Simulation summary

wurtzite aluminium nitride (uniaxially strained by +2.4% along [0001], zero transverse strain) was studied in DFT-PBEsol, where its energy relative to the unstrained cell equals 6.555 meV/atom and its uniaxial stress, positive in tension equals 8.526 GPa.

NiAu in C2/m (-2% biaxial strain in the (100) plane) was studied in SevenNet-l3i5 (machine-learned potential), where its energy relative to the unstrained cell equals 9.966 meV/atom and its mean in-plane stress, positive in tension equals -5.652 GPa.

Within DFT-PBE, C54-titanium disilicide (+2% uniaxial deformation along [001]) (remark: doubtful) is found to have an energy relative to the unstrained cell of 6.461 meV/atom.

In2VPO8 in Amm2 (+2.4% equibiaxial strain in (001)) was studied in PET-OMAD-S (machine-learned potential), where its energy relative to the unstrained cell equals 8.768 meV/atom and its mean in-plane stress, positive in tension equals 4.338 GPa.

PdAu3 in I4/mmm (+0.75% uniaxial deformation along [001]) was studied in EAM (force field), where its energy relative to the unstrained cell equals 0.144 meV/atom and its uniaxial stress, positive in tension equals 0.382 GPa.

Within revPBE, hexagonal La2O3 in P-3m1 (-1.5% biaxial strain in the (0001) plane) is found to have an energy relative to the unstrained cell of 5.238 meV/atom and a mean in-plane stress, positive in tension of -3.356 GPa.

ferroelectric lithium metaniobate (+1.6% uniaxial deformation along [11-20]) was studied in DFT-PBE, where its energy relative to the unstrained cell equals 1.247 meV/atom and its uniaxial stress, positive in tension equals 2.310 GPa.

Within DFT-PBE, RuAs4 in P21/c (+2% biaxial strain in the (100) plane) is found to have an energy relative to the unstrained cell of 8.399 meV/atom and a mean in-plane stress, positive in tension of 3.443 GPa.

Sc2InGaO6 in R3 (strained +3% in shear between [0001] and [11-20]) was studied in MACE-MPA-0 (machine-learned potential), where its energy relative to the unstrained cell equals 2.289 meV/atom and its shear stress equals 2.078 GPa.

Sr2ZrSnO6 in I4/m (+1.6% uniaxial deformation along [001]) was studied in MACE-MPA-0 (machine-learned potential), where its energy relative to the unstrained cell equals 2.682 meV/atom and its uniaxial stress, positive in tension equals 3.749 GPa.

Within DFT-PBE, Al5PAs2Sb2 in Cm (uniaxially strained by +2.4% along [001], zero transverse strain) is found to have an energy relative to the unstrained cell of 5.401 meV/atom and a uniaxial stress, positive in tension of 2.813 GPa.

Ru3Rh2Al5 in P4/mmm (-1% equibiaxial strain in (100)) was studied in DFT-PBEsol, where its energy relative to the unstrained cell equals 3.104 meV/atom and its mean in-plane stress, positive in tension equals -3.824 GPa.

zirconium(IV) oxide in P42/nmc (-1.2% equibiaxial strain in (001)) was studied in DFT-PBEsol, where its energy relative to the unstrained cell equals 6.160 meV/atom and its mean in-plane stress, positive in tension equals -7.095 GPa.

A 2D sheet of Ga2SeS (+2% uniaxial strain along the shortest lattice vector, other dimensions fixed) was studied in PET-OMat-S (machine-learned potential), where its energy relative to the unstrained cell equals 2.493 meV/atom and its uniaxial stress, positive in tension equals 1.331 N/m.

Within MACE-MPA-0 (machine-learned potential), layered perovskite SRO214 in I4/mmm (-2.25% equibiaxial strain in (001)) is found to have an energy relative to the unstrained cell of 9.720 meV/atom and a mean in-plane stress, positive in tension of -5.428 GPa.

GeSi7 in R3m (biaxially strained by -4.5% in the (0001) plane, cell otherwise fixed) was studied in Tersoff (force field), where its energy relative to the unstrained cell equals 66.59 meV/atom and its mean in-plane stress, positive in tension equals -12.74 GPa.

ScInBi2O6 in R3 (strained +6.75% in shear between [0001] and [11-20]) was studied in SevenNet-l3i5 (machine-learned potential), where its energy relative to the unstrained cell equals 8.595 meV/atom and its shear stress equals 2.789 GPa.

Mo2Ni3Ag3 in Pm (strained +1.5% in shear between [010] and [100]) was studied in PET-OMat-S (machine-learned potential), where its energy relative to the unstrained cell equals 0.515 meV/atom and its shear stress equals 0.756 GPa.

Within DFT-PBEsol, Mg2CdZnO4 in Pm (+2% equibiaxial strain in (001)) is found to have an energy relative to the unstrained cell of 4.615 meV/atom and a mean in-plane stress, positive in tension of 3.025 GPa.

Within DFT-PBEsol, Al2PSb in P3m1 (-1.5% uniaxial strain along [11-20]) is found to have an energy relative to the unstrained cell of 1.691 meV/atom and a uniaxial stress, positive in tension of -1.484 GPa.

ruthenium tetraoxide in C2/c (+0.8% uniaxial deformation along [001]) was studied in PET-OMAD-S+D3(BJ) (machine-learned potential), where its energy relative to the unstrained cell equals 0.096 meV/atom and its uniaxial stress, positive in tension equals 0.200 GPa.

Within SevenNet-l3i5 (machine-learned potential), argutite (germanium(IV) oxide) (-0.8% uniaxial deformation along [100]) is found to have an energy relative to the unstrained cell of 0.340 meV/atom and a uniaxial stress, positive in tension of -1.397 GPa.

HfZrS4 in P2/m (strained +4.5% in shear between [010] and [100]) was studied in PBE+D3(BJ), where its energy relative to the unstrained cell equals 1.721 meV/atom and its shear stress equals 0.556 GPa.

Within GFN1-xTB (tight binding), BN in P-6m2 (+4.5% biaxial strain in the (0001) plane, other dimensions held) is found to have an energy relative to the unstrained cell of 110.4 meV/atom and a mean in-plane stress, positive in tension of 38.04 GPa.

Within MACE-MPA-0+D3(BJ) (machine-learned potential), InGa3Se2S2 in P3m1 (-3% uniaxial deformation along [1-100]) is found to have an energy relative to the unstrained cell of 5.574 meV/atom and a uniaxial stress, positive in tension of -2.440 GPa.

Within MEAM (force field), columbium in Im-3m (-1% equibiaxial strain in (001)) is found to have an energy relative to the unstrained cell of 2.556 meV/atom and a mean in-plane stress, positive in tension of -2.271 GPa.

Within MACE-MPA-0 (machine-learned potential), Sn4S5Se3 in Cm (+1.6% uniaxial strain along [100]) is found to have an energy relative to the unstrained cell of 1.119 meV/atom and a uniaxial stress, positive in tension of 0.897 GPa.

Within PET-OMat-S (machine-learned potential), ThCr2Si2 in I4/mmm (biaxially strained by +3% in the (001) plane, cell otherwise fixed) is found to have an energy relative to the unstrained cell of 21.70 meV/atom and a mean in-plane stress, positive in tension of 6.374 GPa.

HfZr3Mo2N6 in P-3m1 (-1% biaxial strain in the (11-20) plane) was studied in PET-MAD-S 1.6 (machine-learned potential), where its energy relative to the unstrained cell equals 3.924 meV/atom and its mean in-plane stress, positive in tension equals -5.337 GPa.

BST 50/50 in Imm2 (+1.2% uniaxial deformation along [100]) was studied in DFT-PBEsol, where its energy relative to the unstrained cell equals 1.257 meV/atom and its uniaxial stress, positive in tension equals 2.843 GPa.

Within MACE-MPA-0 (machine-learned potential), CoNi2Cu in P4mm (-1% equibiaxial strain in (001)) is found to have an energy relative to the unstrained cell of 1.728 meV/atom and a mean in-plane stress, positive in tension of -2.538 GPa.

rock-salt NaBr in Fm-3m (+0.75% biaxial strain in the (111) plane) was studied in PBE+SOC, where its energy relative to the unstrained cell equals 0.344 meV/atom and its mean in-plane stress, positive in tension equals 0.260 GPa.